Computed values

aqueous [MoO₂(C₆H₄O₂)(C₆H₅O₂)(H₂O)]⁻ ion, distorted octahedral, singlet, ligand bound by 3 phenolic O, protonated at phenolic O; ligand, in any protonation state: catecholate
functional: B3LYP-D4/C-PCM with no outer waters
shortest bond length from Mo to the ligand's phenolic O: 1.926 Å
longest bond length from Mo to the ligand's phenolic O: 2.117 Å
shortest Mo–O_oxo bond distance: 1.717 Å
longest Mo=O bond length: 1.723 Å
Mo–OH2 bond length: 2.492 Å